{"formula": "freestanding HfO2 membrane with (112) faces and 8 cation layers, derived from the tetragonal P42/nmc polymorph", "case": "indexed on a 3.6 × 3.6 × 5.2 Å cell, at -1.5% biaxial strain, bare", "xc": "one-shot HSE06 on r²SCAN+rVV10 orbitals and geometries", "remark": "not checked against measurements; it may have no barrier to the lower form; only metastable; the k-mesh can miss a band edge", "electron affinity (from the bulk band edge, mean of both faces) [eV]": 1.68}
{"formula": "freestanding ZrO2 membrane with (110) faces and 4 cation layers, derived from the centrosymmetric Pbcn polymorph", "case": "indexed on a 5.0 × 5.6 × 5.2 Å cell, with 2 H2O taken up on each face per 39 Å² cell", "xc": "one-shot HSE06 on r²SCAN+rVV10 orbitals and geometries", "remark": "not checked against measurements; the Pbcn crystal isn't quite a minimum; it may have no barrier to the lower form; sensitive to the arrangement of H; only metastable; the k-mesh can miss a band edge", "electron affinity (from the bulk band edge, mean of both faces) [eV]": 1.35}
{"formula": "anatase TiO2 (001) (bulk I41/amd, free-standing slab, 6 cation layers)", "case": "2×2 cell, with 3 × (O replaced by 2 F) on each face per 57 Å² cell", "xc": "r²SCAN+rVV10", "remark": "not checked against measurements; the k-mesh can miss a band edge", "electron affinity (from the bulk band edge, mean of both faces) [eV]": 6.43}
{"formula": "m-Hf0.5Zr0.5O2 (010) slab in vacuum (P21/c, 6 cation layers)", "case": "Hf and Zr in alternate planes, 2×1 cell, bare", "xc": "one-shot HSE06 on r²SCAN+rVV10 orbitals and geometries", "remark": "not checked against measurements; the k-mesh can miss a band edge", "electron affinity (from the bulk band edge, mean of both faces) [eV]": 3.45}